Computed values

With r2SCAN, we obtain for the (100) surface of Ta2Sn (I4/mmm) (8.8 Å film) a γ_surf of 2.30 J m-2.
Calculations on a (11-20)-oriented surface of Ga2In2PSb3 (R-3m) (thickness t = 9.9 Å) with PET-OMAD-S (machine-learned potential) yield a γ_surf of 0.57 J m-2.
Calculations on the (100) surface of RhIr2Te6 (C2/m) (10.0 Å film) with PBEsol yield a γ_surf of 0.69 J m-2.
With PET-MAD-S 1.6 (machine-learned potential), we obtain for a (100)-oriented surface of InCuPd4 (C2/m) (thickness t = 12.5 Å) a γ_surf of 1.67 J m-2.